DFT results

crystal & symmetry & system & method & remark & result \\
\hline
Rh$_3$Ir & #194 & - & PBEsol+DMFT & - & largest local d moment surviving at long times in the paramagnet 0.147 Bohr magnetons; instantaneous d-shell moment (maximum over sites) 1.312 Bohr magnetons; mass enhancement m*/m 1.166 \\
Ag2CdSnTeS2Se & Cm & +2.4% uniaxial strain along [010], other dimensions held & SCAN0 & - & calculated minimum direct energy gap 1.558 eV \\
Mg3SnSeTe3 & R3m & - & HSE06 & doubtful: it includes the strain energy of another functional's geometry & E$_{form}$ -0.84 eV atom⁻¹ \\
Co$_7$Ni$_2$Cu & #156 & uniaxially strained by -3.6% along [0001], zero transverse strain & PBEsol & - & density of electronic states g(E) within roughly 0.2 eV on either side of the Fermi level 0.844 states/eV per atom; spin polarisation near the Fermi level -60.85 %; largest local magnetic moment (spin contribution) 1.564 Bohr magnetons; energy difference ΔE with respect to the unstrained lattice 19.64 meV/atom; σ (uniaxial, tension positive) -17.58 GPa \\